{"compound": "trizinc dinitride (Zn3N2)", "space_group": "Ia-3, cubic", "system": "(111) face", "method": "r2SCAN", "ionization energy [eV]": 4.09}
{"compound": "pyrochlore scandium pyrosilicate", "system": "nickel interstitial (Ni_{i})", "method": "the study of a defect (r²SCAN, against HSE06's band edges)", "defect's formation energy in mid-gap, under the growth that favours it [eV]": 4.75, "interstitial's formation energy in mid-gap, from its element [eV]": 4.75}
{"compound": "CsVOF4", "space_group": "Pnma", "system": "(001) surface", "method": "the study of adsorption in HSE06 (starting from r²SCAN's structures)", "adsorption energy of CO by HSE06 [eV]": -0.08}
{"compound": "Ba4VN4", "space_group": "P-1, triclinic", "method": "r²SCAN+rVV10", "bulk modulus [GPa]": 37}